PBE gives AsFeO3 in R3m (+2.25% shear strain between [1-100] and [0001]) (remark: doubtful) a CBM effective mass of 4.48 m0.
vdW-DF gives cubic Hf3GeO8 in P-43m a CBM effective mass of 1.56 m0.
LDA (VWN) predicts that B3 ZnO has a CBM effective mass of 0.12 m0. Measurements on ZnO (wurtzite, P63mc) find an electron mass of 0.24 m_e.
r2SCAN+rVV10 predicts that orthorhombic InBN2 in Pmm2 has a CBM effective mass of 0.24 m0.
PBEsol gives rhombohedral ordered AgTa0.5Nb0.5O3 in R3 (ε_biax = +2.4% in the (11-20) plane, all other strains zero) (remark: doubtful) a CBM effective mass of 0.83 m0.
PBE gives a 2D slab of ordered MoS0.5Se1.5 a CBM effective mass of 0.54 m0.
LDA predicts that orthorhombic SnCdO2 in Cmc21 (remark: doubtful: the gap is so narrow that the bands may be inverted) has a CBM effective mass of 0.24 m0.
PBEsol gives orthorhombic K2LiVS4 in Fddd ((001) biaxial strain, ε = -2%) a CBM effective mass of 1.57 m0.
PBE gives rhombohedral MgSiN2 in R3m (ε_biax = +3% in the (0001) plane, all other strains zero) a CBM effective mass of 0.23 m0.
LDA gives trigonal RbAg3O2 in P-3m1 a CBM effective mass of 1.68 m0.
optB88-vdW gives HfTiO4 in Pmmn (at 8 GPa) a CBM effective mass of 0.94 m0.
PBEsol gives Zn4SnSiO8 in I-4 a CBM effective mass of 0.25 m0.